ordered Mg0.5Hg0.5SiAs2 (I-4) / r2SCAN / average electron effective mass: 0.10 m₀
MgPdF6 (Fm-3m) / HLE17 / average electron effective mass: 1.34 m₀
SrZrF6 (Fm-3m) / HSE06 / average electron effective mass: 0.68 m₀
Ca2SeH2 (P-3m1) / PBEsol / average electron effective mass: 0.55 m₀
K6F4BrCl (C2/m) / r2SCAN+D3(BJ) / average electron effective mass: 0.50 m₀
SrGeSSe (P4/mmm) / PBEsol / average electron effective mass: 0.16 m₀
Ga2AlSbAs2 (Cm) / MS-PBEl / average electron effective mass: 0.06 m₀
MgSiO3 (R32) / BLYP / average electron effective mass: 0.39 m₀
CdIn2PbCl6 (R3) / r2SCAN / average electron effective mass: 0.47 m₀
ordered Cd0.5Zn0.5S0.25Te0.25Se0.5 (Amm2) / r2SCAN / average electron effective mass: 0.12 m₀
ordered In0.4Al0.6Sb0.8As0.2 (R3m) / r2SCAN (remark: doubtful: the gap is so narrow that the bands may be inverted) / average electron effective mass: 0.06 m₀
ordered CsBa0.5Sr0.5Cl3 (P4/m) / BEEF-vdW / average electron effective mass: 0.46 m₀
Rb2SeI6 (Fm-3m) / r2SCAN / average electron effective mass: 0.25 m₀
TlTaF6 (R-3m) / r2SCAN (remark: doubtful: two programs disagree under PBEsol) / average electron effective mass: 2.43 m₀
Rb2SrO2 (P-3m1) / PBEsol (remark: doubtful: the gap is so narrow that the bands may be inverted) / average electron effective mass: 0.19 m₀
Cs2GeCl5Br (I4mm) / HISS / average electron effective mass: 0.62 m₀
Na2AgCl3 (Immm) / rMGGAC / average electron effective mass: 0.43 m₀
Mg4GeSe5 (I4/m) / PBEsol (remark: doubtful) / average electron effective mass: 0.34 m₀
Ba2SrSb2 (P-3m1) / r2SCAN / average electron effective mass: 0.40 m₀
Ca2AlVO6 (Fm-3m) / PBEsol (remark: doubtful) / average electron effective mass: 1.13 m₀
SrPtH4 (Immm) / MS2 / average electron effective mass: 0.29 m₀
PbCdSSe (P63mc) / BEEF-vdW / average electron effective mass: 0.25 m₀
half-Heusler TaIrGe / r2SCAN / average electron effective mass: 0.28 m₀
SrAl2Bi2 (P63/mmc) / TASK / average electron effective mass: 0.06 m₀
Rb2CdZn2O4 (C2/m) / r2SCAN / average electron effective mass: 0.33 m₀
Ba2MgAs2 (Cmc21) / MN15-L / average electron effective mass: 0.46 m₀
Ga2AlBN4 (P3m1) / r2SCAN / average electron effective mass: 0.30 m₀
SrYAgTe3 (Cmcm) / r2SCAN+SOC / average electron effective mass: 0.62 m₀
Sr2ScO3H (I4mm) / TASK (remark: doubtful) / average electron effective mass: 0.80 m₀
SrCa2As2 (P-3m1) / PBEsol / average electron effective mass: 0.66 m₀
BeCd2Zn2S5 (Imm2) / PBEsol / average electron effective mass: 0.18 m₀
LuAlBr4Cl2 (C2) / rVV10 / average electron effective mass: 0.55 m₀